First-principles data

| crystal | space group | case | theory | remark | result |
|---|---|---|---|---|---|
| bilayer of a-Al2O3 on top of a-InGaZnO4 | - | Ga atom (bonded to 3 O at 1.78 to 1.89 Å and 1 N at 1.96 Å; bonded to the added N; 4.2 Å into the amorphous InGaZnO4 from the interface) at an O vacancy with added N (charge +4; spin moment 1 μB; 3.4 Å into the amorphous InGaZnO4 from the interface) in a stack | PBEsol ΔSCF on HSE06 geometries | atoms' shifts narrowly missed their lab check; one small model of the interface; the mean of any spin-split line; includes a wider rearrangement of the stack; an unsure alignment; atoms move off their sites; the defect has rebonded away from its first site | Ga 2p core-level shift relative to the same atom in the defect-free structure 0.55 eV |
| amorphous Ga-Zn mixed oxide with a molar Ga-to-Zn ratio of 2:1 | - | Ga atom (with a share of the trapped electrons; neighbours O at 1.86, 1.88 and 1.90 Å; nearest metal Ga at 2.43 Å; 4.04 Å from the defect) at interstitial H (charge -1; as a hydroxyl; nearest metals Ga at 2.5 Å, Ga at 2.5 Å, Ga at 2.6 Å, Ga at 3.0 Å and Ga at 3.1 Å) | HSE06 ΔSCF on r2SCAN geometries | not checked against measurements; a learned potential made the glass; metals trap two of the electrons; includes a lasting rearrangement of the glass; without the cell's charged background, about 0.2 eV higher per unit of positive charge | ΔBE(Ga 2p) relative to the Ga mean in the defect-free film -0.53 eV |
| amorphous Ga-Zn mixed oxide with a molar Ga-to-Zn ratio of 5:1 | - | Ga atom (neighbours O at 1.87, 1.91, 1.93, 1.97 and 1.98 Å; nearest metal Ga at 2.82 Å), defect-free, quenched sample 7 | LAK ΔSCF on r2SCAN geometries | not checked against measurements; a learned potential made the glass | ΔBE(Ga 2p) relative to the Ga mean in the defect-free film 0.09 eV |
| monoclinic Ga2O3 | - | nearest-neighbor Ti(Ga)–O(i) pair, charge +1, on the Ga site with 6 O at 1.94 to 2.07 Å and the O site with 3 Ga at 1.84 to 1.94 Å, atom: Ga with 5 O at 1.81 to 2.08 Å, 2.1 Å from the defect | PBEsol ΔSCF on r2SCAN geometries | such values missed their lab check, which had only other elements | Ga 2p binding energy shift with respect to the corresponding site in the pristine bulk 0.76 eV; Ga 2p binding energy minus its site-averaged value in the defect-free lattice 0.82 eV |
| amorphous In-Ga mixed oxide with a molar In-to-Ga ratio of 2:1 | - | nearest metal to an H on metal at an O vacancy holding one H (charge +1) | r2SCAN ΔSCF | not checked against measurements; a learned potential made the glass; without the cell's charged background, about 0.2 eV higher per unit of positive charge; some sites aren't minima in HSE06; some sites include a lasting rearrangement of the glass | average Ga 2p binding energy shift for 14 sites occupied by Ga, with respect to the Ga average in the defect-free film 0.13 eV; lowest Ga 2p chemical shift from the mean gallium binding energy in the defect-free film (14 sites where the atom is gallium) -0.31 eV; Ga 2p BE shift vs. the defect-free film's Ga mean (highest of 14 sites occupied by Ga) 0.52 eV; average Ga 2p BE shift for the 7 sites with 3 O and 1 H nearest neighbors (vs. the Ga mean in the defect-free film) 0.23 eV; average Ga 2p BE shift for the 6 sites with 4 O and 1 H nearest neighbors (vs. the Ga mean in the defect-free film) 0.10 eV |
| amorphous Ga-Zn oxide (Ga:Zn = 1:1) | - | Ga atom (neighbours O at 1.81, 1.82 and 1.93 Å; H at 1.65 Å; nearest metal Zn at 3.00 Å; 1.65 Å from the defect) at an O vacancy holding two H (charge +2; as one H on metal and a hydroxyl; the missing O was bonded to 1 Ga and 2 Zn; nearest metals Ga at 1.7 Å, Zn at 2.1 Å, Zn at 2.1 Å, Zn at 2.9 Å and Zn at 3.8 Å) | r2SCAN ΔSCF | not checked against measurements; a learned potential made the glass; without the cell's charged background, about 0.2 eV higher per unit of positive charge | ΔBE(Ga 2p) relative to the Ga mean in the defect-free film 0.59 eV |
| amorphous In-Ga-Zn oxide (In:Ga:Zn = 2:1:1) | - | Ga atom (neighbours O at 1.87, 1.91 and 1.92 Å; H at 1.55 Å; nearest metal In at 3.01 Å; 1.55 Å from the defect) at an O vacancy with one H 2.3 Å away (charge -1; as H on metal; the missing O was bonded to 1 In and 2 Ga; the metals nearest to the vacant site are Ga at 1.7 Å, In at 1.7 Å, Ga at 2.2 Å, Zn at 3.2 Å and In at 3.2 Å) | r2SCAN ΔSCF | not checked against measurements; a learned potential made the glass; it may ionize in a larger cell; metals trap two of the electrons, and in HSE06 such forms are almost never as stable as charge +1; without the cell's charged background, about 0.2 eV higher per unit of positive charge | ΔBE(Ga 2p) relative to the Ga mean in the defect-free film 0.12 eV |
| Al2SiO5/GaN(0001) stack | - | Ga atom (bonded to 1 H at 1.78 Å and 4 N at 1.97 to 2.02 Å; bonded to the added H; 4.2 Å into the GaN from the interface at the N face (000-1) of GaN) at interstitial H (charge -1; 4.9 Å into the GaN from the interface at the N face (000-1) of GaN) in a stack | HSE06 ΔSCF | atoms' shifts narrowly missed their lab check; one small model of the interface | Ga 2p core-level shift relative to the same atom in the defect-free structure -0.77 eV |
| wurtzite AlN | P63mc | Ga on Al's site next to Ge on Al's site, charge -1, atom: Ga with 4 N at 1.94 to 1.96 Å, part of the defect | r2SCAN ΔSCF | such values missed their lab check, which had only other elements | Ga 2p BE shift referenced to the gallium-on-aluminum defect with charge 0 -0.35 eV; initial-state Ga 2p binding-energy shift with respect to the Ga_Al defect with charge 0 -0.32 eV; final-state contribution to the Ga 2p core-level shift relative to Ga on the Al site in charge state 0 -0.03 eV |
| non-crystalline InGaZnO4 formed by cooling at 270 kelvin per picosecond | - | Ga atom (with a share of the trapped electrons; neighbours O at 1.85 and 1.87 Å; H at 1.68 Å; nearest metal In at 2.62 Å; 1.59 Å from the defect) at an O vacancy with one H 2.7 Å away (charge -1; as H on metal; the missing O was bonded to 1 In, 1 Ga and 1 Zn; the metals nearest to the vacant site are In at 1.3 Å, Ga at 1.6 Å, Zn at 2.7 Å, In at 3.1 Å and Ga at 3.4 Å) | LAK ΔSCF on r2SCAN geometries | not checked against measurements; a learned potential made the glass; metals trap two of the electrons, and in HSE06 such forms are almost never as stable as charge +1; without the cell's charged background, about 0.2 eV higher per unit of positive charge | ΔBE(Ga 2p) relative to the Ga mean in the defect-free film -0.31 eV |
| amorphous InGaZnO_x (In/Ga/Zn molar ratio 1/4/1) | - | Ga atom (with a share of the trapped electrons; neighbours O at 1.90, 1.93 and 1.96 Å; nearest metal Ga at 2.42 Å; 1.24 Å from the defect) at an O vacancy (charge 0; the missing O was bonded to 3 Ga; nearest metals Ga at 1.2 Å, Ga at 1.7 Å, Ga at 3.0 Å, Zn at 3.1 Å and Ga at 3.5 Å) | HSE06 ΔSCF on r2SCAN geometries | not checked against measurements; a learned potential made the glass | ΔBE(Ga 2p) relative to the Ga mean in the defect-free film -0.38 eV |
| amorphous InGaZnO_x (In/Ga/Zn molar ratio 3/2/1) | - | Ga atom (neighbours O at 1.84, 1.84 and 1.95 Å; H at 1.60 Å; nearest metal Zn at 2.83 Å; 1.6 Å from the defect) at an O vacancy holding one H (charge +1; as H on metal; the missing O was bonded to 1 In, 1 Ga and 2 Zn; nearest metals Ga at 1.9 Å, Zn at 2.3 Å, In at 2.5 Å, Zn at 2.6 Å and Ga at 3.2 Å) | r2SCAN ΔSCF | not checked against measurements; a learned potential made the glass; includes a lasting rearrangement of the glass; without the cell's charged background, about 0.2 eV higher per unit of positive charge | ΔBE(Ga 2p) relative to the Ga mean in the defect-free film 0.46 eV |
| amorphous InGaZnO_x (In/Ga/Zn molar ratio 1/2/1) | - | Ga atom (with a share of the trapped electrons; neighbours O at 1.88, 1.92 and 1.98 Å; nearest metal Ga at 2.47 Å; 1.63 Å from the defect) at an O vacancy (charge 0; the missing O was bonded to 1 In and 2 Ga; nearest metals Ga at 1.6 Å, Ga at 1.6 Å, In at 2.9 Å, Ga at 3.1 Å and Zn at 3.1 Å) | HSE06 ΔSCF on r2SCAN geometries | not checked against measurements; a learned potential made the glass | ΔBE(Ga 2p) relative to the Ga mean in the defect-free film -0.50 eV |
| amorphous InGaZnO_x (In/Ga/Zn molar ratio 2/3/1) | - | Ga atom (neighbours O at 1.80, 1.85, 1.88 and 1.90 Å; nearest metal Ga at 3.18 Å), defect-free, quenched sample 5 | r2SCAN ΔSCF | not checked against measurements; a learned potential made the glass | ΔBE(Ga 2p) relative to the Ga mean in the defect-free film -0.17 eV |
| amorphous InGaZnO_x (In/Ga/Zn molar ratio 1/3/6) | - | Ga atom (neighbours O at 1.83, 1.84 and 1.90 Å; H at 1.61 Å; nearest metal Zn at 2.99 Å; 1.61 Å from the defect) at an O vacancy holding one H (charge +1; as H on metal; the missing O was bonded to 2 Ga and 2 Zn; nearest metals Zn at 1.8 Å, Ga at 1.9 Å, Ga at 2.4 Å, Zn at 2.4 Å and Ga at 3.5 Å) | HSE06 ΔSCF on r2SCAN geometries | not checked against measurements; a learned potential made the glass; without the cell's charged background, about 0.2 eV higher per unit of positive charge | ΔBE(Ga 2p) relative to the Ga mean in the defect-free film 0.58 eV |
| amorphous In-Ga mixed oxide with a molar In-to-Ga ratio of 1:2 | - | Ga atom (neighbours O at 1.83, 1.96, 2.05 and 2.07 Å; H at 1.68 Å; nearest metal Ga at 2.94 Å; 1.68 Å from the defect) at an O vacancy holding two H (charge 0; as two H on metals; the missing O was bonded to 1 In and 2 Ga; nearest metals Ga at 2.0 Å, Ga at 2.2 Å, In at 2.3 Å, Ga at 2.8 Å and Ga at 3.5 Å) | HSE06 ΔSCF on r2SCAN geometries | not checked against measurements; a learned potential made the glass | ΔBE(Ga 2p) relative to the Ga mean in the defect-free film -0.06 eV |